BaCo4Ge6 (space group I-42m) | r2SCAN meta-GGA | elastic tensor component C11: 229 GPa | elastic tensor component C12: 48.3 GPa | elastic tensor component C13: 67.6 GPa | elastic tensor component C33: 260 GPa | elastic tensor component C44: 78.4 GPa | elastic tensor component C66: 11.6 GPa
RhPtBi2 (space group P-3m1) | r2SCAN meta-GGA | elastic tensor component C11: 159 GPa | elastic tensor component C12: 103 GPa | elastic tensor component C13: 88.2 GPa | elastic tensor component C33: 210 GPa | elastic tensor component C44: 39.7 GPa | elastic tensor component C14: 1.1 GPa